According to DFT-PBEsol, AsMgRb [P4/nmm] has a mh* (harmonic average over directions) of 0.591 m_e, a shear modulus (VRH average) of 17.48 GPa, a Young's modulus E in the Hill approximation of 42.74 GPa, a stiffness matrix element C11 of 64.91 GPa and a stiffness matrix element C12 of 8.47 GPa.